α-quartz SiO2 (P3221), N on O's site next to interstitial Cu, charge +2, C1 symmetry, local vibrational mode: the only one, in a phonon gap; r²SCAN (remark: its lab check passed, but had no case like this); harmonic vibrational frequency: 958 cm^-1; harmonic wavenumber after ¹⁴N → ¹⁵N isotopic substitution at the defect N atom: 937 cm^-1
Si(100)-(2×1) with the dangling bond of each dimer atom saturated by H, band of the Si-H stretch of SiH bonded to three Si (2 modes per cell) at the reacting site before the step Si-H* + SiMe3Cl → Si-SiMe3* + HCl, A_cell = 1.2 nm²; r²SCAN+rVV10; intensity-weighted mean harmonic frequency: 2156 cm^-1; fundamental frequency in the Morse oscillator model: 2075 cm^-1; ω_harm (D in place of H): 1551 cm^-1
β-Si3N4(0001) functionalized with NH2 at 6.0/nm² and NH at 6.0/nm², band of the N-H stretch of NH bonded to Mo and N (mixed with the antisymmetric N-H stretch of hydrogen-bonded NH2 bonded to N; one mode per cell) at the reacting site after the step N-MoF5* + N2H4 → N-MoF4(NHNH2)* + HF (earlier: MoF6 binds at N-H and loses F as HF; one surface proton had also moved), A_cell = 1.5 nm²; rev-vdW-DF2 (remark: such values missed their lab check in r2SCAN+rVV10; the product may have lower forms); harmonic frequency: 3396 cm^-1